N on O's site in amorphous InGaZnO4 of low density (5.24 g/cm³), at an O site originally bonded to Ga at 1.87 Å, In at 2.11 Å, In at 2.15 Å; HSE06 (relaxed in HSE06) (remark: a learned potential made the glass; not checked against measurements, and a related check on crystals missed; the RPA puts such levels lower in energy; one site in one model); (1+/1-) CTL below the CBM 1.21 eV